First-principles data

Formula	Symmetry	System	observed	Method	Remark	Result
CsCl-type RuAl	-	Gd atom occupying a Ru lattice site, dopant: Gd, 25%	-	r²SCAN+SOC	-	mean density of states in a window of roughly ±0.4 eV centred on EF 0.480 states/eV per atom; net magnetic moment of the simulation cell (spin only) 7.567 μ_B; largest atomic spin magnetic moment 6.890 μ_B; maximum absolute site-resolved orbital moment m_orb 0.014 μ_B
CaCu4Si3	P4/mmm	neutral Ca vacancy, 32-atom cell, from the pure elements	-	r2SCAN	-	formation energy 3.86 eV
Ta2CrSe6	C2/m	sheet, 1 layer	-	HSE06	-	total magnetic moment per atom 0.28 μB per atom
Mg3Ga	R-3m	-	-	r²SCAN+SOC	-	mean density of states in a window of roughly ±0.4 eV centred on EF 0.352 states/eV per atom
Hf3AlN	Cmcm	Cd substituting for Hf (14-fold site), 1 in 18	-	HSE06	doubtful: it includes the strain energy of another functional's geometry	substitutional energy 2.75 eV
(100)-oriented Mg4Zr5 surface	I4/mmm	18.8 Å thin film	-	HSE12s	-	calculated band gap Eg 0.00 eV
BaTlAs	P3m1	-	-	MGGAC	doubtful	electron band mass 0.56 m_e
(100)-oriented CuInS2 surface	Pnma	12.8 Å thin film	CuInS2 (chalcopyrite, I-42d): electron affinity 4.04 eV	PBEsol	-	CBM depth below vacuum 4.95 eV
Mo3Re2S7Te3	Cm	sheet, 2 layers	-	r²SCAN+D3(BJ)	doubtful	work function 5.26 eV
CsCl-type RuSi	-	W atom occupying a Si lattice site, substituted fraction x = 1/16	-	r2SCAN	-	mean density of states in a window of roughly ±0.4 eV centred on EF 0.368 states/eV per atom
Cs2IrF6	Fm-3m	-	-	HSE06	-	largest atomic spin magnetic moment 0.787 μ_B
(010)-oriented VHf2NbC4 surface	C2/m	4.7 Å thin film	-	GAM	-	work function 3.77 eV
Sn3Ge7Si2	C2	neutral vacant Sn site (next to 2 Ge and 2 Sn), 36 atoms/cell	-	SCAN	-	mean density of states in a window of roughly ±0.4 eV centred on EF 0.142 states/eV per atom
HfZrPtS6	P3m1	P atom occupying a S lattice site (site 5 of 6), substituted fraction x = 1/24	-	rVV10	-	net magnetic moment of the simulation cell (spin only) 0.996 μ_B; largest atomic spin magnetic moment 0.234 μ_B
(10-10)-oriented La6ZnBi2 surface	P-62m	22.4 Å thin film	-	PBEsol	-	mean density of states in a window of roughly ±0.2 eV centred on EF 1.506 states/eV per atom
MgCu3O4	Cmmm	-	-	LDA	doubtful: it includes the strain energy of another functional's geometry	ΔHf -1.17 eV atom⁻¹
La5Ag2Zn	I4/mcm	neutral vacant Zn site, 32 atoms per supercell, pure elements as reference	-	PET-OMat-S (machine-learned potential)	-	formation energy 1.23 eV
ScNi2Ga	Fm-3m	neutral Ni-on-Sc antisite, 32-atom cell	-	PBEsol	-	mean density of states in a window of roughly ±0.4 eV centred on EF 0.660 states/eV per atom
PbSnSSe	R3m	(11-20) surface, 8.4 Å film	-	PBEsol	doubtful: the cells may differ in a second way, such as a distortion that only some of them made, so their differences needn't come from the stated change	CBM depth below vacuum 3.61 eV
BaSn2O3	C2/c	-	-	PBEsol	-	hole effective mass (harmonic mean over directions) 0.726 m_e; G_VRH 18.22 GPa; Young's modulus (Voigt–Reuss–Hill average) 47.98 GPa; Poisson's ratio from the Hill-averaged bulk and shear moduli 0.317; polycrystalline longitudinal sound velocity 3.431 km s⁻¹
SrRh6SbAs3	P-6m2	neutral vacant Rh site (4-fold site), 33 atoms/cell	-	optB88-vdW	-	mean density of states in a window of roughly ±0.4 eV centred on EF 0.527 states/eV per atom
AuAgIn	I4mm	(110) surface, 10.1 Å film	-	r²SCAN+SOC	doubtful: it includes the strain energy of another functional's geometry	surface energy per unit area 0.50 J m⁻²
γ-Ni2SiO4	-	Se atom occupying a Ni lattice site, substituted fraction x = 1/8	-	r2SCAN	-	substitutional energy 5.59 eV
Zr3TiN4	Cmmm	neutral vacant N site (next to 1 Ti and 5 Zr), 32 atoms per supercell, pure elements as reference	-	LDA	doubtful: it includes the strain energy of another functional's geometry	formation energy 4.00 eV
Cu4SiGeTe6	Cm	-	-	rSCAN	-	mean density of states in a window of roughly ±0.4 eV centred on EF 0.199 states/eV per atom
Sb2S3	-	two-dimensional crystal	-	LDA	-	hole effective mass (harmonic mean over directions) 1.192 m_e
(001)-oriented IrAsTe surface	P2_1/c	6.2 Å thin film	-	r2SCAN	-	work function 4.76 eV
Cr3CN	Cmcm	-	-	SevenNet-0 (machine-learned potential)	-	bulk modulus B 302 GPa
Hf4ZrS5Se5	Cm	-	-	rVV10	-	bulk modulus B 37 GPa
Ge-III	-	Sn substitutional (site 1 of 2), substituted fraction x = 1/48	-	r2SCAN	-	substitutional energy 0.37 eV
(111)-oriented Sc6Sn2N surface	Fm-3m	20.5 Å thin film	-	PBEsol	-	mean density of states in a window of roughly ±0.2 eV centred on EF 1.143 states/eV per atom
VBiO3	Pnma	-	-	HSE12	-	total magnetic moment per atom 0.40 μB per atom